Computed values

| compound | space group | system | functional | remark | result |
|---|---|---|---|---|---|
| NbTiSi4 | C2/m | - | r2SCAN | - | density of states within about 0.2 eV of the Fermi energy 0.439 states/eV per atom; Drude plasma energy ħω_p averaged over directions 5.452 eV; direction-averaged ρλ 11.04 10⁻¹⁶ Ω m² |
| YAgAs | #194 | at the lattice parameters of YPdAs | r2SCAN+rVV10 | - | calculated energy gap 0.00 eV |
| MgZn3SeTe3 | #160 | - | r2SCAN | - | direction-averaged hole mass mh (harmonic mean) 0.284 m_0 |
| SnGeMoSiO6 | #146 | - | LDA | doubtful: it includes the strain energy of another functional's geometry | heat of formation -2.04 eV atom⁻¹ |
| Pt4Pd3Al | #139 | - | LDA | doubtful: it includes the strain energy of another functional's geometry | heat of formation -0.37 eV atom⁻¹ |
| Y2CoRu3P4 | #21 | - | HSE06 | without LO-TO splitting | highest-frequency Γ mode without LO–TO splitting 447 cm-1 |
| Be4Zn4S7Se | #156 | - | r2SCAN | - | average volume per atom 17.4 Å^3/atom |
| Mg2SnGeAs4 | #82 | - | PBEsol | doubtful | mean electronic dielectric constant ε∞ 12.41; directionally averaged long-wavelength refractive index 3.523 |
| In5Al2As4Bi3 | #160 | - | PBEsol | - | density of states within about 0.4 eV of the Fermi energy 0.110 states/eV per atom |
| Pd5Pb | #155 | - | r2SCAN | without LO-TO splitting | highest-frequency Γ mode without LO–TO splitting 187 cm-1 |
| 1T-silicon ditelluride | - | - | r2SCAN+rVV10 | without LO-TO splitting | highest-frequency Γ mode without LO–TO splitting 328 cm-1 |
| MnNi5 | #65 | +3.38% shear, axes [100] and [010] | LDA | - | net magnetic moment μ 1.06 μB/atom |